Calculated properties

Formula	System	Theory	Wiberg bond index (WBI) for the Nb-O bond to the departing group
reaction intermediate for aqueous-phase cleavage of Nb-O in NbO(OH)₂-ONbO(OH)₂ by HF together with H₃O⁺, as a cluster model of Nb₂O₅	3 further explicit waters, etchant at 1 mol/L, its parts already together, a path on which the metal first binds the new group; at this point: with the bond whole and a new group other than water on the metal	ωB97M-V/SMD//B3LYP-D4	0.74